Calculated properties

CrMn₂O₄ (C2/c, no. 15) by r2SCAN+U -> bulk modulus 171 GPa